compound; space group; method; V/N [A^3/atom]
MnSi4P4; P1; r²SCAN; 16
Zr3Mn8In; P3m1; r²SCAN; 17
HgZnBr4; I41/a; r2SCAN+rVV10; 30
Ag2AuSb; I4/mmm; r²SCAN; 19